rev-vdW-DF2//r²SCAN+rVV10 gives the reaction Zn(C2H5)* + F* + Zn(C2H5)2(g) → Zn(C2H5)2* + ZnF(C2H5)(g) at a top Zn atom (originally bonded to 4 F and 1 O) on fluorinated wurtzite ZnO(10-10), with 11.9 F per nm² (1.34 nm² cell) (remark: not checked against measurements; a state may be metastable; the surface is metastable, as it has a lower form) a ligand-uptake reaction energy of 0.29 eV.
HSE06-D3(BJ)//r²SCAN+rVV10 predicts that the reaction Al* + F* + HCOOH(g) → Al(HCOO)* + HF(g) at a top Al atom (originally bonded to 5 F) on amorphous-phase AlF3 (surface area of 1.39 nm² per cell) (remark: not checked against measurements; one site of one small amorphous model) has a ligand-uptake reaction energy of -0.47 eV.
rev-vdW-DF2//r²SCAN+rVV10 gives the reaction La* + en(g) → La(en)* (en = ethylenediamine) at a top La atom (originally bonded to 9 F) on LaF3(0001) facet (surface area of 1.33 nm² per cell) (remark: not checked against measurements) a ligand-uptake reaction energy of -1.47 eV.
rev-vdW-DF2//r²SCAN+rVV10 predicts that the reaction Hf* + F* + Hhfac(g) → Hf(hfac)* + HF(g) at a top Hf atom (originally bonded to 5 F and 1 O) on amorphous HfO2 (6.7 F nm⁻²) (surface area of 1.19 nm² per cell) (remark: not checked against measurements; a state may be metastable; one patch of a glass that a learned potential made; the surface is metastable, as it has a lower form) has a ligand-uptake reaction energy of -0.20 eV.